At the r2SCAN meta-GGA level, an O atom (of a hydroxyl; neighbours Zn at 1.96 Å (which has 4 O), Zn at 2.10 Å (4 O), Zn at 2.20 Å (5 O); H at 0.966 Å; 0.97 Å from the defect) at interstitial H (charge -1; as a hydroxyl; nearest metals Zn at 2.5 Å, Zn at 2.5 Å, Zn at 2.7 Å, Zn at 3.2 Å and Zn at 3.6 Å) in low-density amorphous InGaZnO4 (5.53 g/cm³) (remark: not checked against measurements; a learned potential made the glass; it may ionize in a larger cell; metals trap two of the electrons, and in HSE06 such forms are almost never as stable as charge +1; includes a lasting rearrangement of the glass; without the cell's charged background, about 0.2 eV higher per unit of positive charge; with the core hole its sign may differ) shows an initial-state O 1s binding energy relative to the average for oxygen in the defect-free film of 0.20 eV and an initial-state ΔBE(O 1s) vs. the same atom without the defect of 0.20 eV.